Task: estimate the r²SCAN+rVV10 result for Ga2Te2Se (Cc).
Answer: a-axis lattice thermal conductivity at room temperature (r2SCAN, phonon BTE) 4.18 W m⁻¹ K⁻¹, lattice thermal conductivity along the b axis at room temperature (BTE, r2SCAN) 3.05 W m⁻¹ K⁻¹, lattice thermal conductivity κL in the c direction at room temperature from the phonon BTE with the r2SCAN functional 4.67 W m⁻¹ K⁻¹, MFP below which phonons contribute 50% of κ_lat at room temperature (r²SCAN, BTE) 69.4 nm, isotope-pure κph at room temperature, averaged over directions (BTE, r2SCAN) 3.90 W m⁻¹ K⁻¹ and four-phonon scattering fraction for heat-carrying modes at room temperature from the Boltzmann transport equation with r2SCAN 11.6 %

Task: estimate the r²SCAN+rVV10 result for AgCuInGaTe4 (I-4).
Answer: cell volume per atom 30.0 A^3/atom

Task: estimate the DFT-r2SCAN result for Sc3TlB (Pm-3m).
Answer: formation energy -0.44 eV atom⁻¹

Task: estimate the DFT-r2SCAN result for an ordered Sc4.5Al1.5N(10-10) slab (P-3m1).
Answer: surface energy σ 1.53 J/m2

Task: estimate the G0W0 from r²SCAN (with r²SCAN's spin-orbit coupling added) result for Mg2ZnTe3 (Cc).
Answer: calculated G0W0+SOC direct band gap 3.28 eV and calculated Eg,dir − Eg (G0W0+SOC) 0.00 eV

Task: estimate the DFT-r2SCAN result for Rh2TiSi (I4/mmm).
Answer: net spin moment 0.00 μ_B/atom

Task: estimate the DFT-r2SCAN result for Sc3Mg2Tc (P-3m1) (spin-orbit: if heavy).
Answer: 300 K resistivity of 8-nm-wide square nanowires from r2SCAN, corrected for spin-orbit interaction where applicable 61.2 μΩ·cm

Task: estimate the DFT-r2SCAN result for K4BeP2 (R-3m).
Answer: net spin moment 0.00 μ_B/atom

Q: What does DFT-r2SCAN give for PbTi2O6 (Pbcn) (temperature: 300, grain: 20)?
A: The phonon thermal conductivity κph in the direction where it is highest, from the Boltzmann equation with r2SCAN at room temperature is 4.53 W m⁻¹ K⁻¹, the isotope-pure κph at room temperature, averaged over directions (BTE, r2SCAN) is 3.99 W m⁻¹ K⁻¹, the four-phonon scattering fraction for heat-carrying modes at room temperature from the Boltzmann transport equation with r2SCAN is 5.9 %, the MFP below which phonons contribute 50% of κ_lat at room temperature (r²SCAN, BTE) is 37.2 nm, the a-axis lattice thermal conductivity at room temperature (r2SCAN, phonon BTE) is 4.24 W m⁻¹ K⁻¹ and the lattice thermal conductivity along the b axis at room temperature (BTE, r2SCAN) is 3.08 W m⁻¹ K⁻¹.

Q: What does DFT-HSE06 give for NaZn2InTe4 (I-4)?
A: The calculated smallest direct gap is 1.50 eV, the calculated energy gap including spin-orbit interaction is 1.22 eV, the calculated density is 4.88 g/cm³ and the decomposition energy (negative if stable) is 42 meV per atom.

Task: estimate the DFT-r2SCAN result for a Mn3Fe(100) slab (Immm).
Answer: surface energy σ 1.81 J/m2

Q: What does DFT-r2SCAN give for Ba3Lu2In2O9 (R32)?
A: The cell volume per atom is 15.8 A^3/atom.

Q: What does DFT-r2SCAN give for Ti4Se (P2/c)?
A: The formation energy is -0.33 eV atom⁻¹.

Task: estimate the DFT-HSE06 result for ordered Mg0.25Hg0.5Cd0.25Te (I-4).
Answer: calculated band gap Eg 1.15 eV

Q: What does DFT-r2SCAN give for LaNbSi3 (I4mm)?
A: The ω_log is 10.5 meV, the defect-free London length λL with the r2SCAN functional is 92 nm, the ξ_clean (r²SCAN) is 18 nm, the relative spread of the superconducting gap Δk across the Fermi surface in r2SCAN is 42 % and the electron–phonon coupling constant times mean square phonon energy in r2SCAN is 348 meV².

Q: What does DFT-r2SCAN give for HgBeS2 (I-42d)?
A: The max. k_t² is 0.5 %, the piezoelectric charge coefficient d33 along the direction of its maximum is 3.5 pC/N, the maximum longitudinal piezoelectric stress coefficient is 0.31 C/m², the largest thin-film transverse piezoelectric coefficient e31,f is 0.36 C/m², the maximum longitudinal piezoelectric voltage coefficient is 26.3 mV m/N and the maximum energy harvesting figure of merit e31,f²/ε is 1.1 GPa.